Calculated properties

TiNbW2Al12 in Pmmm (+0.5% uniaxial strain along [100]) was studied in GGA-PBEsol, where its atomic volume equals 15.2 Å³/atom.